At the r2SCAN+rVV10 level, the reaction W-O + H2 → W-H + H-O of one molecule with one W-O bond in a-WO₃ (at one 1.69 Å bond picked as typical, with the attacked W bonded to 5 O, and the leaving O to 1 W, with the molecule beside it, before it reacts) (remark: a learned potential made the glass; its cells are open ones, with large voids) shows a Bader charge on the attacked W atom of 2.98 e, an atoms-in-molecules (AIM) net charge of the leaving oxygen of -0.79 e, a Bader charge on the attacking H atom of the molecule of 0.02 e and an AIM charge on the hydrogen atom being transferred of -0.01 e.